DFT results

Q: What does r²SCAN give for the Pt-Zn compound Pt8Zn (space group I4/mmm, #139)?
A: The incompressibility is 258 GPa.

Task: estimate the r2SCANh result for sillenite-type Bi12TiO20 (remark: without LO-TO splitting).
Answer: highest Γ-point phonon frequency 733 cm-1

Q: What does MPB, on r2SCAN give for BaSrLuBiO6 (space group Pc, #7) (gap: own)?
A: The min. wavelength for anomalous dispersion (negative β2) in a waveguide is 919 nm.

Task: estimate the r²SCAN result for cobalt aluminum silicide (CoAl6Si2) (space group P-62m, #189).
Answer: ΔEf -0.10 eV/atom

Q: What does r²SCAN give for the Ba-In-Al compound BaIn2Al2 (space group C2/m, #12) (spin-unpolarized)?
A: The ΔEf is -0.37 eV/atom.

Q: What does r²SCAN give for Cu2NiO3 (space group I4/mmm)?
A: The V/N is 9.5 Å³/atom.

Q: What does r2SCAN+rVV10 give for Al4BiAs3 (space group P-43m)?
A: The crystal density is 4.54 g/cm³, the signed distance to the hull of all other phases (positive above) is 60 meV per atom and the cohesive energy of the solid is 3.73 eV/atom.

Q: What does r2SCAN+DMFT at 600 K with no U on the anions give for NiAsO3 (space group P-31m, #162) (double counting: following, bands: r2scan, kelvin: 600, wavelength: 633)?
A: The paramagnetic-phase gap from DMFT optics is 1.9 eV, the DMFT-calculated reflectivity R at λ = 633 nm is 14 %, the DMFT absorption coefficient at 633 nm is 0.1 per μm, the photon energy at α = 5 × 10⁴ cm⁻¹ for an insulator in DMFT is 2.7 eV and the DMFT solar absorptance of an insulating film 200 nm thick is 16 %.

Task: estimate the r²SCAN result for CuAu-ordered In0.5Ga0.5Sb (space group P-4m2, #115).
Answer: theoretical bandgap energy 0.00 eV
When In0.5Ga0.5Sb (alloy, F-43m) is measured, the band gap is 0.34 eV.

Task: estimate the DD-RSH-CAM with spin-orbit coupling result for H-LaBO3 (space group P21/m).
Answer: theoretical bandgap energy 8.00 eV

Task: estimate the r2SCAN+rVV10, from the optical spectrum result for the Sc-Mg-Zr compound Sc3Mg2Zr (space group P4/mmm, #123).
Answer: plasma frequency of the conduction electrons 3.26 eV

Q: What does HSE06 give for Ba5OS4 (space group I4)?
A: The magnetic moment is 0.00 μ_B/atom.

Task: estimate the r2SCAN, for the best-conducting or the mean polarisation result for hafnium manganese germanide (HfMnGe) (space group P-62m, #189) (remark: above a zero of ε1 at 1.15 eV that is too damped to count).
Answer: lowest plasmon energy for the most conductive or the average polarisation 18.43 eV

Task: estimate the Boltzmann equation in r2SCAN, with Ba's mass set to 34.3 result for Ba2YGaTe5 (space group Cmc21) (temperature: 300, mass of: Ba, mass: 34.3).
Answer: r2SCAN Boltzmann-transport lattice thermal conductivity κ_lat at room temperature, averaged over x, y and z, with the mass of one element artificially changed 1.51 W/mK, maximum directional κL at room temperature from the r2SCAN phonon Boltzmann transport equation with one element's mass modified 2.95 W/mK, smallest principal component of the lattice thermal conductivity tensor at room temperature from the Boltzmann transport equation with r²SCAN and a modified mass for one element 0.71 W/mK, κ_lat anisotropy ratio (max/min) at room temperature from the r2SCAN phonon BTE with mass substitution on a single element 4.14, r2SCAN BTE isotope-pure κph at room temperature, averaged over directions, with one element assigned a different mass 1.52 W/mK and r²SCAN BTE mode-averaged phonon linewidth normalized by frequency at room temperature with mass substitution on one element 2.09 %

Task: estimate the r2SCAN+rVV10, for the best-conducting or the mean polarisation result for bismuth indium sulfide (Bi2InS4) (space group R-3m, #166).
Answer: threshold energy for interband transitions to give ε″ = 1 (most conductive or averaged polarisation) 0.43 eV

Task: estimate the anisotropic Eliashberg theory in r2SCAN result for lanthanum nickel silicide (LaNi2Si2) (space group P4/nmm, #129) (spin-orbit: if heavy).
Answer: superconducting transition temperature from anisotropic Eliashberg theory in r2SCAN, including any correction for spin-orbit coupling 1.6 K

Q: What does r²SCAN give for La2Ni4AlSi3 (space group P-4m2)?
A: The proportion of the positive part of the thermal expansion coefficient α at room temperature cancelled by phonons with Grüneisen parameter γ < 0, from the r2SCAN functional is 0.00 % and the orientationally averaged coefficient of linear thermal expansion αL at room temperature from fully quasiharmonic r²SCAN calculations is 11.4 ppm/°C.

Q: What does r²SCAN give for Fe2P-type Ni2P(10-10) surface (spin-unpolarized)?
A: The work function φ is 5.03 eV.

Q: What does r²SCAN give for Ti3GeC (space group Cmcm, #63)?
A: The incompressibility is 167 GPa.

Task: estimate the r2SCAN+rVV10 result for Al2SiTe (space group I-42d, #122).
Answer: crystal density 3.32 g/cm³, signed distance to the hull of all other phases (positive above) 41 meV per atom and cohesive energy of the solid 3.88 eV/atom

Task: estimate the r²SCAN result for BaFe2OS2 (space group Pmmn, #59).
Answer: magnetic moment 0.00 μ_B/atom

Task: estimate the r²SCAN result for lanthanum gadolinium oxide (LaGdO2) (space group R-3m, #166).
Answer: V/N 15.9 Å³/atom

Task: estimate the r2SCAN with the coupling to phonons result for hafnium germanide (Hf3Ge2) (space group P4/mbm, #127).
Answer: γ (r2SCAN) 11.21 mJ/(mol K²)

Task: estimate the r2SCAN+rVV10 result for Y3Pd2 (space group P4/mbm).
Answer: V/N 23.8 Å³/atom